DFT results

SnPbSSe (Pm), -2.25% uniaxial strain along [010], other dimensions held by B3PW91 (remark: doubtful: the k-points may have missed a band edge, or a crossing of bands) => theoretical band gap 1.39 eV
orthorhombic Ge₅Si₉ (Imm2), +2.25% shear strain between [100] and [001] by GFN1-xTB (tight binding) (remark: doubtful: the gap is so narrow that the bands may be crossed or inverted) => theoretical band gap 0.11 eV
trigonal ordered Hf₀.₅Ti₀.₅SiC₂ (P3m1) by GW (G0W0 from PBE) => theoretical band gap 1.50 eV
trigonal TiTaAlC (P3̄m1) by r²SCAN => theoretical band gap 0.00 eV
ordered Sn₀.₅Ge₀.₅Se, two-dimensional (2D) nanosheet, +3.6% biaxial strain in its plane by HSEsol => theoretical band gap 1.73 eV
monoclinic NaMgAlO₃ (C2/c) by PBE0@PBE => theoretical band gap 5.02 eV
YVN2Br2 (R3m) by PBE => theoretical band gap 0.92 eV
orthorhombic ordered In₀.₅Al₀.₅As₀.₅Sb₀.₅ (Pmm2), +1% biaxial strain in the (001) plane by HSE06 => theoretical band gap 0.58 eV